Simulation summary

Q: What does r2SCAN+rVV10 give for BaSrMnSe3 [Pnma, no. 62]?
A: The energy above hull (E_hull) is 21 meV atom⁻¹, the E_coh is 4.52 eV per atom and the calculated density is 5.04 g/cc.